DFT results

BaGe3SiO9 (space group P-6c2) by DFT-r2SCAN => density 4.62 g/cm³, energy above competing phases 58 meV/atom, cohesive energy 5.43 eV/atom
La5O7S6V3 (space group Pmmn) by r2SCAN+rVV10 => density 5.51 g/cm³, energy above competing phases -31 meV/atom, cohesive energy 6.39 eV/atom
Ag5Ga2 (space group C2/c), (201) surface plane by DFT-r2SCAN => surface energy 0.84 J/m²
Cu2DyGa2 (space group P4/nmm) by DFT-r2SCAN => formation energy -0.49 eV per atom